Computed values

crystal & space group & functional & formation energy [eV per atom] \\
\hline
Ru₃Zn & I4/mmm, no. 139 & PBEsol & 0.17 \\
SnPbW₂S₈ & P1, no. 1 & rVV10 & -0.40 \\
Be₂ZnCdS₄ & Pc, no. 7 & r2SCAN & -1.05 \\
Zn2Hg4STe5 & P3m1 & r2SCAN+rVV10+SOC & -0.30 \\
Cs₄Sn₃PbSb₄ & P3m1, no. 156 & PET-MAD-S 1.6 (machine-learned potential) & -0.46 \\
K₂HgSe & Fm3̄m, no. 225 & PBEsol & -0.75 \\
Ti2CAs & P63/mmc & MS-PBEl & -0.95 \\
Cs2VF4 & I4/mmm & r2SCAN & -3.04 \\